First-principles data

| Compound | Symmetry | System | Method | Ionization potential (IP) [eV] |
|---|---|---|---|---|
| (010)-oriented GaAlNP surface | Cm | 8.7 Å slab | WC | 4.81 |
| SnGeO4 | P21212 | (010) surface, 10.2 Å film | DFT-PBEsol | 7.48 |